Calculated properties

SOGGA11 gives RhSnS (P2_1/c, No. 14) (remark: doubtful: it includes the strain energy of another functional's geometry) a formation energy of -0.61 eV/atom.
r²SCAN predicts that Mg2YSi2 (I4/mmm, No. 139) has a formation energy of -0.41 eV/atom.
SevenNet-l3i5 (machine-learned potential) gives Hf2ZrTiN2 (P2/m, No. 10) (2:2 superlattice) a formation energy of -1.23 eV/atom.
r²SCAN predicts that HfTiV6 (P2_1/m, No. 11) (2:2 superlattice) has a formation energy of 0.06 eV/atom.
PBEsol predicts that FrCsPtH2 (I4mm, No. 107) (3:3 superlattice) has a formation energy of -0.27 eV/atom.
AM05 predicts that ScAlN2 (Pmc2_1, No. 26) (remark: doubtful: it includes the strain energy of another functional's geometry) has a formation energy of -1.66 eV/atom.
TM predicts that BaAg2Sb2 (I4/mmm, No. 139) (remark: doubtful: it includes the strain energy of another functional's geometry) has a formation energy of -0.48 eV/atom.
optPBE-vdW predicts that HgGeS (Pmmn, No. 59) has a formation energy of -0.23 eV/atom.